First-principles data

| crystal | functional | result |
|---|---|---|
| Br in place of one Ir atom 2.2 Å below the stepped Ir(211) surface | rev-vdW-DF2 | height of Br above the clean surface's top atoms -1.74 Å; displacement of Br from the lattice site 0.57 Å; distance from Br to the nearest Ir 2.44 Å; Bader charge of Br 0.07 e; largest displacement of a host atom 0.20 Å |
| single Br-for-Co substitution 4.1 Å under the mixed Al–Co termination of CoAl(110) | rev-vdW-DF2 | height of Br above the clean surface's top atoms -3.78 Å; displacement of Br from the lattice site 0.38 Å; distance from Br to the nearest Al 2.51 Å; distance from Br to the nearest Co 2.62 Å; Bader charge of Br -1.10 e; largest displacement of a host atom 0.42 Å |
| single bromine solute atom on a substitutional site 4.6 Å below the (110) surface of niobium | rev-vdW-DF2 | height of Br above the clean surface's top atoms -4.73 Å; displacement of Br from the lattice site 0.15 Å; distance from Br to the nearest Nb 2.76 Å; Bader charge of Br -0.80 e; largest displacement of a host atom 0.05 Å |